Simulation summary

A C atom (bonded to 2 H, O and C; one of 4 alike) of intact adsorbed Si(OEt)4 on TaN(100) (cubic, clean, distorted) (coverage 0.65 per nm²) was studied in r²SCAN on r²SCAN+rVV10 geometries (remark: the thin slab distorts; the surface is metastable, as it has a lower form; the hole is probably overscreened in this small cell), where its Bader charge of C with the core hole (hole charge included) equals -0.59 e and its Bader electrons gained by the adsorbate upon core-hole creation (overestimates the charge transfer) equals 0.47.
Within PBE0-D3(BJ)//ωB97X-D3(BJ), the reactant complex of the gas-phase protolysis TiCp(OH)Cl2 + H2O → TiCp(OH)2Cl + HCl (singlet) (remark: not checked against measurements) is found to have an enthalpy change from the free reactants at 298 K of -34.9 kJ mol⁻¹.
Within r²SCAN+rVV10, initially bare Co(0001), after adsorbing 6.3 Cl per nm² (0.63 nm² cell) (remark: from a provisional projection) is found to have a mean ICOHP of the intact Co–Co back bonds before modification, for surface Co bonded to 1 Cl of the added atoms of -1.26 eV and an ICOHP_avg,after of retained Co–Co back bonds for surface Co coordinated by 1 added Cl of -1.20 eV.
Within RPBE, Nb solute at the Σ5(310)[001] STGB in fcc Rh (one solute atom per 0.91 nm²) (remark: only its sign in r2SCAN was checked against measurements) is found to have a change in Griffith work of interfacial separation per solute atom (Rice-Wang, negative if embrittling), solute at the energetically preferred site on either fracture surface of -0.14 eV.